Simulation summary

Within LC-ωPBE, germanium dangling bond with two Ge neighbors and one O neighbor, near the interface between Ge(001) and SiO<sub>2</sub> (0.6 Å into the Ge from interface 1, total charge 0, reaction: Ge• + HCl → Ge-Cl + H) (remark: one path at one site in one model; the released atom ends up bonded, not free; an end point may not be fully relaxed; may include a change elsewhere in the stack; not checked against measurements) is found to have an E<sub>FS</sub> relative to neutral DB + HCl(g) of 0.99 eV.